Simulation summary

Within LDA (VWN), tetragonal MgZrSb [I4/mmm, No. 139] is found to have a density of states within about 0.2 eV of the Fermi level of 0.464 states/eV per atom.